Simulation summary

cubic RbBr(100) on a tetragonal ZnP$_2$(001) substrate / r²SCAN+rVV10 with HSE06 band edges / valence offset (film less substrate): -3.25 eV / conduction offset (film less substrate): -0.0130 eV
cubic Rb$_2$Te(111) on an orthorhombic AlInN$_2$(100) [wurtzite (11-20)] substrate / r²SCAN+rVV10 with HSE06 band edges / valence offset (film less substrate): -0.155 eV / conduction offset (film less substrate): -0.149 eV
hexagonal WSe$_2$(0001) on a hexagonal InGaO$_3$(0001) substrate / r²SCAN+rVV10 with HSE06 band edges / valence offset (film less substrate): 2.67 eV / conduction offset (film less substrate): 0.786 eV
P3121 BeF2(10-10) on C2/m ZnV2O6(001), fit 2 / r²SCAN+rVV10 with HSE06 band edges / valence offset (film less substrate): -3.22 eV / conduction offset (film less substrate): 4.26 eV
trigonal SiO$_2$(10$\bar{1}$0) on a monoclinic Nb$_2$O$_5$(100) substrate / r²SCAN+rVV10 with HSE06 band edges / valence offset (film less substrate): -1.07 eV / conduction offset (film less substrate): 2.68 eV
F-43m AgI(110) on Cmce Ba5Sb4(201), fit 2 / r²SCAN+rVV10 with HSE06 band edges / valence offset (film less substrate): -1.45 eV / conduction offset (film less substrate): 0.117 eV
tetragonal TaBO$_4$(110) on a cubic GaN(110) substrate / r²SCAN+rVV10 with HSE06 band edges / valence offset (film less substrate): -1.80 eV / conduction offset (film less substrate): 0.494 eV
cubic LiF(100) on a monoclinic Bi$_2$Ti$_4$O$_{11}$(201) substrate / r²SCAN+rVV10 with HSE06 band edges / valence offset (film less substrate): -2.31 eV / conduction offset (film less substrate): 5.98 eV
cubic Si(100) on a rhombohedral CaPtF$_6$(11$\bar{2}$0) substrate / r²SCAN+rVV10 with HSE06 band edges / valence offset (film less substrate): 3.47 eV / conduction offset (film less substrate): -0.0605 eV
cubic CaS(100) on a rhombohedral InSe(0001) substrate / r²SCAN+rVV10 with HSE06 band edges / valence offset (film less substrate): 0.0563 eV / conduction offset (film less substrate): 2.33 eV
tetragonal HfSiO$_4$(110) on a cubic AgBr(100) substrate / r²SCAN+rVV10 with HSE06 band edges / valence offset (film less substrate): -3.50 eV / conduction offset (film less substrate): 1.85 eV
Fm-3m NaI(100) on P63/mmc SrAgP(10-12) / r²SCAN+rVV10 with HSE06 band edges / valence offset (film less substrate): -3.62 eV / conduction offset (film less substrate): -0.0898 eV
Fm-3m NaF(100) on Pnma GeSe(100) / r²SCAN+rVV10 with HSE06 band edges / valence offset (film less substrate): -3.62 eV / conduction offset (film less substrate): 3.88 eV
trigonal MgI$_2$(0001) on a rhombohedral Bi$_2$Se$_3$(0001) substrate / r²SCAN+rVV10 with HSE06 band edges / valence offset (film less substrate): -0.937 eV / conduction offset (film less substrate): 2.98 eV
cubic CsF(100) on a cubic GaN(110) substrate / r²SCAN+rVV10 with HSE06 band edges / valence offset (film less substrate): -1.50 eV / conduction offset (film less substrate): 2.84 eV
cubic NaCl(100) on an orthorhombic Rb$_2$PtS$_2$(011) substrate, fit 3 / r²SCAN+rVV10 with HSE06 band edges / valence offset (film less substrate): -3.80 eV / conduction offset (film less substrate): 0.471 eV